Calculated properties

interstitial H near the interface between nitrided SiO2 and the polar faces of 4H-SiC, 1.0 Å into the amorphous SiO2 from interface 2, the C face, (000-1), of 4H-SiC against nitrided SiO2, bonded to 1 O at charge +1, bonded to 1 O at charge -1 | r2SCAN (remark: one site in one model; the H stays a proton, with its electrons on the stack's own atoms; the same calculation in HSE06 missed its lab check) | +1/0 CTL referenced to the 4H-SiC VBM: 0.19 eV | 0/-1 CTL referenced to the 4H-SiC VBM: 1.03 eV
O-vacancy defect near the Al2O3–4H-SiC(0001) interface, interface 1, 4H-SiC (0001) (Si face)/amorphous Al2O3, d = 5.4 Å into the Al2O3, site bonded to 3 Al atoms | TASK (remark: one site in one model; a metastable level in HSE06; includes a wider rearrangement of the stack; a lower structure may be missing; the same calculation in HSE06 missed its lab check) | +2/+1 CTL referenced to the 4H-SiC VBM: 0.50 eV